DFT results

[SevenNet-0 (machine-learned potential)] GaInSc2N4 (I4/mmm), Ti on the Ga site, substitution level 1/4: substitution energy E_sub = -2.78 eV
[PET-OMat-S (machine-learned potential)] TaTiCN (R3m), Nb on the Ta site, substitution level 1/7: substitution energy E_sub = 0.20 eV
[PW91] ordered Hg0.5Zn0.5Se (R3m), In on the Hg site, -1% biaxial strain in the (0001) plane (cubic {111}), 1 in 7 substituted (remark: doubtful): substitution energy E_sub = -0.06 eV
[PET-OMat-S (machine-learned potential)] HfAl2MgO6 (Imm2), Bi on the Mg site, substitution level 1/4: substitution energy E_sub = 5.01 eV
[PBE] Al3Ga3P5As (P1), Pb on the Al site (next to 2 As and 2 P), substitution level 1/6 (remark: doubtful): substitution energy E_sub = 2.58 eV
[r2SCAN+rVV10] GeSb2S4 (R3m), Pb on the Sb site (site 1 of 2), substitution level 1/8 (remark: doubtful: it includes the strain energy of another functional's geometry): substitution energy E_sub = -0.76 eV
[PBE] anatase TiO2 (I41/amd), F substituting for O, under +2.4% of biaxial strain in the (001) plane, 1 in 20: substitution energy E_sub = -0.59 eV
[LDA] MoWS4 (P-6m2), Nb substituting for W, under +1.6% of biaxial strain in the (0001) plane, 1 in 4 (remark: doubtful: it includes the strain energy of another functional's geometry): substitution energy E_sub = -1.09 eV
[PBE] ordered Hf0.5Ti0.5O2 (I-4m2), vanadium on the Ti site, substitution level 1/5: substitution energy E_sub = 2.64 eV
[RPBE] Fe (I4/mmm), substitutional Ru atom, substitution level 1/32 (remark: doubtful: it includes the strain energy of another functional's geometry): substitution energy E_sub = 0.20 eV
[r2SCAN] corundum-type In2O3 (R-3c), Hg substituting for In, 1 in 12: substitution energy E_sub = 5.21 eV
[PET-OMat-S (machine-learned potential)] Al4ZnNi (I422), Mn on the Ni site, substitution level 1/4: substitution energy E_sub = 0.87 eV